DFT results

According to PBE+rVV10L, $\mathrm{V_{Mo}}$[0] in a sheet of W$_{2}$MoS$_{6}$ (supercell size: 36 atoms) has a calculated maximum gap around the Fermi energy of 0.581 eV and a calculated energy gap between occupied and unoccupied states of 0.232 eV.
According to PET-MAD-S 1.6 (machine-learned potential), $\mathrm{As_{P}}$ (site 2 of 2) in Al$_{2}$PSb [Ima2, no. 46] (sublattice concentration 1/8) has a substitution energy E$_{sub}$ of 0.1 eV.
At the PBEsol level, the (0001) face of t-Te (film 4.0 angstroms in thickness) shows a work function of 4.2 eV. In experiments on Te (P3121), the work function is 4.8 eV (photoelectric).
According to PBEsol, Na$_{3}$BN$_{2}$ [P2$_{1}$/c, no. 14] has a calculated maximum gap around the Fermi energy of 1.684 eV and a calculated energy gap between occupied and unoccupied states of 1.684 eV.